Task: estimate the r2SCAN result for an excess chlorine atom in a-TiN (in one cell, at the highest saddle of the easiest endless path, with nearby atoms Ti 2.34, Ti 2.39, Ti 2.44, N 2.55, N 2.60, Ti 2.62, N 2.68, Ti 2.97 Å away) (remark: a learned potential made the glass; no mode is imaginary here, as the unstable one also moves the host).
Answer: Cl vibrational frequency (frozen host, lowest of three modes) 268 cm^-1, Cl vibrational frequency (host atoms fixed, middle of three modes) 303 cm^-1 and highest of the three Cl vibrational frequencies with host atoms fixed 343 cm^-1

Task: estimate the rev-vdW-DF2 result for interstitial Cl in the subsurface region of the Si-terminated h-MoSi2(10-11) surface (1.4 Cl nm⁻², minimum-energy site for 2.15 Å ≤ depth ≤ 4.3 Å) (remark: metastable, as a structure with a displaced host atom lies over 1 eV lower).
Answer: Cl vibrational frequency (lowest of three modes, frozen lattice) 254 cm^-1, middle of the three vibrational frequencies of Cl (host atoms fixed) 363 cm^-1 and highest of the three vibrational frequencies of Cl (host atoms fixed) 467 cm^-1